Simulation summary

Fe<sub>4</sub>IrPdSi<sub>2</sub> (P-4m2, #115) was studied in PET-OMat-S (machine-learned potential), where its enthalpy of formation equals -0.3 eV per atom.